First-principles data

F-terminated monoclinic HfO₂(001) (7.6 bridging F/nm²), surface Hf atom (bonded to 4 O and 2 F, and to Cl of the adsorbate; 1.0 Å below the adsorbate-free surface's top heavy atom; Hf-O 2.02 to 2.24 Å, Hf-F 2.08 to 2.11 Å, Hf-adsorbate Cl 2.75 Å) beside intact adsorbed AlCl3, surface coverage 0.95 nm⁻²
functional: PBEsol ΔSCF on r²SCAN+rVV10 geometries
remark: its lab check passed, but had no case like this; one of several forms of this termination; the surface is metastable, as it has a lower form; its calibration, in a metal, may not carry over; less sure for a transition metal in a compound
BE(Hf 4f7/2) relative to E_vac of the surface prior to adsorption (single-line experimental calibration): 22.74 eV